DFT results

Crystal	Space group	Case	Theory	Lattice thermal conductivity in its best direction at 300 K by the Boltzmann equation in r2SCAN [W/(m K)]	Mean lattice thermal conductivity with one isotope of each element at 300 K by the Boltzmann equation in r2SCAN [W/(m K)]	Share of the heat-carrying phonons' scattering that is by four-phonon collisions at 300 K by the Boltzmann equation in r2SCAN [%]	Free path beyond which half of the heat is carried at 300 K by the Boltzmann equation in r2SCAN [nm]	Lattice thermal conductivity along a at 300 K by the Boltzmann equation in r2SCAN [W/(m K)]	Lattice thermal conductivity along b at 300 K by the Boltzmann equation in r2SCAN [W/(m K)]
B2AsP	No. 122	temperature: 300	DFT (r2SCAN)	263.31	274.22	3.5	743.8	262.88	262.88